Calculated properties

We ran binary-encounter-Bethe (BEB) theory on G0W0 levels//ωB97X-D3(BJ) on gaseous ZrEt4 (name: tetraethylzirconium) (remark: not checked against measurements) and found that its electron-impact TICS at 10 eV is 0.780 Å², its electron-impact TICS at 12 eV is 2.17 Å², its electron-impact TICS at 15 eV is 5.77 Å², its electron-impact TICS at 20 eV is 13.0 Å², its electron-impact TICS at 30 eV is 22.9 Å² and its electron-impact TICS at 50 eV is 30.2 Å².
We ran binary-encounter-Bethe (BEB) theory on G0W0 levels//ωB97X-D3(BJ) on gaseous Te(tBu)F (name: (tert-butyl)fluorotellurium) (remark: not checked against measurements) and found that its electron-impact TICS at 10 eV is 0.557 Å², its electron-impact TICS at 12 eV is 1.35 Å², its electron-impact TICS at 15 eV is 3.03 Å², its electron-impact TICS at 20 eV is 6.89 Å², its electron-impact TICS at 30 eV is 12.5 Å² and its electron-impact TICS at 50 eV is 16.8 Å².